Calculated properties

We ran hybrid DFT (HSE06) on a Si atom occupying an Al lattice site in In2AlN3 [Cmc21] and found that its (+/0) CTL above the VBM is 2.04 eV and its (+/0) CTL below the CBM is 0.02 eV. When a N atom occupying an O lattice site in Y3Ga5O12 garnet is calculated with hybrid DFT (HSE06) (remark: further charges may be stable), the (3+/2+) CTL above the VBM is 1.07 eV, the (3+/2+) CTL below the CBM is 4.28 eV, the (2+/+) CTL above the VBM is 1.74 eV, the (2+/+) CTL below the CBM is 3.61 eV, the (+/0) CTL above the VBM is 1.93 eV and the (+/0) CTL below the CBM is 3.41 eV. We ran r2SCAN with HSE06 band edges on a Mg atom occupying a Li lattice site in Li5TaO5 [C2/m] (4i site at (0.29, 0, 0.15)) (remark: further charges may be stable) and found that its (+/0) CTL above the VBM is 4.70 eV and its (+/0) CTL below the CBM is 0.67 eV. We ran hybrid DFT (HSE06) on Nb on Zr's site in PbZrO3 [Pbam] and found that its (+/0) CTL above the VBM is 3.26 eV, its (+/0) CTL below the CBM is 0.62 eV, its (2-/3-) CTL above the VBM is 3.70 eV and its (2-/3-) CTL below the CBM is 0.19 eV. When an As-on-Al antisite defect in In7AlAs8 [F-43m] is calculated with DD-RSH-CAM (remark: further charges may be stable), the (2+/+) CTL above the VBM is 0.24 eV, the (2+/+) CTL below the CBM is 0.54 eV, the (+/0) CTL above the VBM is 0.54 eV and the (+/0) CTL below the CBM is 0.25 eV. We ran r2SCAN with HSE06 band edges on interstitial Mg in MgSb2O4 [P42/mbc] (remark: further charges may be stable) and found that its (2+/+) CTL above the VBM is 1.95 eV and its (2+/+) CTL below the CBM is 1.47 eV. We ran DD-RSH-CAM on an Al atom occupying a Mg lattice site in MgZnSe2 [I-42d] and found that its (+/0) CTL above the VBM is 3.80 eV and its (+/0) CTL below the CBM is 0.04 eV. We ran r2SCAN+rVV10 with HSE06 band edges on N vacancy in C4H7ClN2Na2O4S [Imma] and found that its (+/0) CTL above the VBM is 1.21 eV, its (+/0) CTL below the CBM is 2.64 eV, its (0/-) CTL above the VBM is 2.77 eV and its (0/-) CTL below the CBM is 1.08 eV. We ran hybrid DFT (HSE06) on F on O's site next to Lu on Hf's site in monoclinic HfO2 [P21/c] and found that its (+/0) CTL above the VBM is 0.22 eV, its (+/0) CTL below the CBM is 5.46 eV, its (0/-) CTL above the VBM is 5.65 eV and its (0/-) CTL below the CBM is 0.04 eV. We ran r2SCAN with HSE06 band edges on a vacant Ga site in YAg2GaS4 [P1] (at (0.43, 0.55, 0.52), Wyckoff 1a) (remark: further charges may be stable) and found that its (+/-) CTL above the VBM is 0.23 eV, its (+/-) CTL below the CBM is 1.53 eV, its (-/2-) CTL above the VBM is 0.80 eV, its (-/2-) CTL below the CBM is 0.95 eV, its (2-/3-) CTL above the VBM is 0.98 eV and its (2-/3-) CTL below the CBM is 0.78 eV. When the N–Ta complex (N_O–Ta_Zr) in monoclinic ZrO2 is calculated with hybrid DFT (HSE06), the (5+/3+) CTL above the VBM is 1.23 eV, the (5+/3+) CTL below the CBM is 3.98 eV, the (3+/0) CTL above the VBM is 1.57 eV, the (3+/0) CTL below the CBM is 3.63 eV, the (0/-) CTL above the VBM is 4.92 eV and the (0/-) CTL below the CBM is 0.29 eV. When O on As's site next to Si on Ga's site in zinc-blende GaAs [F-43m] is calculated with DFT (r2SCAN) (remark: O_As–Si_Ga(-2) has rearranged away from the named sites), the (0/2-) CTL above the VBM is 0.94 eV.